Simulation summary

DFT-PBEsol predicts that SnLi₈O₆ (R-3) (+1% isotropic strain within the (10-10) plane) has a strain energy E_s of 0.811 meV atom⁻¹ and a mean biaxial stress (tension positive) of 1.965 GPa.